Computed values

Compound; System; Theory; Remark; Transition-state Bader charge of the reacting W atom [e]; Transition-state Bader charge of the reacting C atom [e]; Transition-state Bader charge of the reacting H atom [e]
bare W(110); "reaction OctSH → C8H17S* + H* (by C-H scission; OctSH = 1-octanethiol), 1.48 nm² cell"; r2SCAN+rVV10; crowded by its periodic images; 0.28; -0.25; -0.19